At the r2SCAN level, Be2Si2SbAs3 in C2 shows a mean atomic volume of 20 Å^3/atom.
At the r2SCAN level, ordered Zr<sub>0.5</sub>Ti<sub>0.5</sub>Pd in P4/mmm shows a mean atomic volume of 17 Å^3/atom.
According to WC, the Sc<sub>4</sub>ZrNi<sub>5</sub> (101) surface in P4/mmm (12.2 Å film) has a vacuum work function of 3.1 eV.
At the optB88-vdW level, Hf3In5 in Cmmm shows an average DOS within approximately ±0.4 eV of the Fermi level of 0.526 states/eV per atom.
According to HSE06, Ni2CuIn2 in P3m1 has a calculated E<sub>gap</sub> of 0.0 eV.
At the SevenNet-0 (machine-learned potential) level, ordered NbW<sub>0.5</sub>Mo<sub>0.5</sub> in F-43m (remark: without LO-TO splitting) shows an ω<sub>max</sub>(Γ) of 171 1/cm.
According to HSE06, the AgCu<sub>3</sub>Ni<sub>2</sub>Sn<sub>2</sub> (11-20) surface in R-3m (6.4 Å film) (remark: doubtful: it includes the strain energy of another functional's geometry) has a specific surface energy of 1.1 J m⁻².
At the CAM-B3LYP level, Ba2Ge2AsP3 in C2 shows a calculated E<sub>gap</sub> of 3.4 eV.
At the PBEsol level, the Cl<sub>O</sub> defect in La<sub>4</sub>O in R-3m (1 in 7) (remark: doubtful) shows an energy of substitution of 2.4 eV.
At the LDA level, the neutral Sb<sub>Se</sub> defect in Cu<sub>3</sub>SbSe<sub>4</sub> in P-43m (32-atom cell) shows an average DOS within approximately ±0.4 eV of the Fermi level of 0.447 states/eV per atom.
According to HSE06, the Ag<sub>Co</sub> defect in Ba<sub>2</sub>UCoO<sub>6</sub> in Fm-3m (1 in 4) has a total magnetic moment per cell of 2 μB and a largest local spin magnetic moment μ<sub>spin</sub> of 0.736 μB.
At the HSE06 level, a (110) film of Sc4Ru3Si (about 9 Å thick (on the ordered crystal's own axes)) shows a vacuum work function of 4.0 eV.
At the optB88-vdW level, the Ca<sub>3</sub>Pt<sub>2</sub>In<sub>3</sub> (10-10) surface in P-62m (6.4 Å film) shows a vacuum work function of 3.2 eV.
According to r2SCAN, the neutral V<sub>In</sub> defect in Mn<sub>2</sub>Pd<sub>4</sub>InSn in R-3m (32-atom cell) (remark: doubtful) has a total magnetic moment per cell of 35.17 μB.
At the LDA level, a neutral Al-on-Zn antisite (next to 2 Al and 10 Zn) in Zn7Al in Fm-3m (32-atom cell, Al-rich) (remark: doubtful: it includes the strain energy of another functional's geometry) shows a formation enthalpy of 0.0 eV.
At the r2SCAN level, the neutral Sb<sub>i</sub> defect in In<sub>2</sub>Ga<sub>3</sub>AlSb<sub>6</sub> in Pm (24-atom cell) shows a maximum change in position of a host atom of 2.337 Å.
According to r2SCAN, the Ca<sub>6</sub>Zn<sub>5</sub>Ga (010) surface in Cmmm (7.6 Å film) has a specific surface energy of 0.8 J m⁻².
At the PBEsol level, NaHf<sub>2</sub>ZrO<sub>6</sub> in Cm (remark: doubtful: the cell and its end members may not have kept one structure) shows an energy relative to the composition-weighted average of NaZr<sub>3</sub>O<sub>6</sub> and NaHf<sub>3</sub>O<sub>6</sub> in their Cm forms of -9.448 meV/atom.
At the BEEF-vdW level, the Mn<sub>Co</sub> defect in IrRhCoCu in P3m1 (1 in 9) (remark: doubtful: it includes the strain energy of another functional's geometry) shows an energy of substitution of -0.2 eV.
At the HISS level, the (110) face of K2NaRhF6 in Fm-3m, cubic (thickness t = 8.9 Å) shows an EA of 2.3 eV.
At the HSE06 level, the (010) surface of CuGaSTe in Cc (8.0 Å film) shows a mean nearest-neighbour distance of 2.329 Å, an extent of the slab's atomic coordinates along the surface normal of 6.553 Å and a shortest interatomic distance of 2.165 Å.
According to PBEsol, HgZn<sub>2</sub>SSe<sub>2</sub> in I-4m2 has a bulk modulus B<sub>0</sub> of 64 GPa.
According to TASK, CaSiN2 in Pna21 has a calculated largest spacing between adjacent energy levels near the Fermi level of 4.777 eV and a calculated energy of the lowest unoccupied state relative to the highest occupied state of 4.777 eV. As measured, CaSiN2 (orthorhombic, Pbca) has an optical gap of 4.16 eV (powder, diffuse reflection spectrum).
According to HSE06, Sn2TiSe6 in P-31m (remark: doubtful: it includes the strain energy of another functional's geometry) has a formation energy of -0.6 eV/atom.
At the r2SCAN+SOC level, the Pd<sub>Ru</sub> defect (site 1 of 2) in Hf<sub>5</sub>Ru<sub>3</sub> in P4/mmm (1 in 12) (remark: doubtful: it includes the strain energy of another functional's geometry) shows an energy of substitution of 0.1 eV.
At the r2SCAN level, the Br<sub>Te</sub> defect in Cs<sub>2</sub>PdSeTe in Cm (1 in 7) shows a total magnetic moment per cell of 1 μB and a largest local spin magnetic moment μ<sub>spin</sub> of 0.402 μB.
According to DD-r2SCANH, Sb substituting for P (4-fold site) in MgP4 in P21/c (1 in 32) has a calculated largest spacing between adjacent energy levels near the Fermi level of 1.145 eV and a calculated energy of the lowest unoccupied state relative to the highest occupied state of 1.145 eV.
At the HSE06 level, the CrNiP (001) surface in Pnma (6.7 Å film) (remark: not the ground state) shows an average DOS within approximately ±0.2 eV of the Fermi level of 0.167 states/eV per atom, a degree of spin polarisation around E<sub>F</sub> of 51.00 % and a largest local spin magnetic moment μ<sub>spin</sub> of 3.451 μB.
According to HSE06, BaSrZrMnO6 in F-43m (remark: not the ground state) has a calculated E<sub>gap</sub> of 3.2 eV.
At the PBEsol level, Sc<sub>3</sub>Ag<sub>3</sub>Te<sub>2</sub>Se<sub>4</sub> in C2/m (remark: doubtful: the gap is so narrow that the bands may be inverted) shows a m<sub>h</sub>* (harmonic average over directions) of 0.219 m_e.
At the PBEsol level, the neutral Cu<sub>Ag</sub> defect in Ti<sub>3</sub>AgCu<sub>4</sub> in Pmm2 (32-atom cell, from the pure elements) shows a formation enthalpy of -0.3 eV.
At the r2SCAN level, the ScFe<sub>6</sub>Ge<sub>4</sub> (0001) surface in R-3m (6.5 Å film) (remark: not the ground state) shows a specific surface energy of 1.6 J m⁻².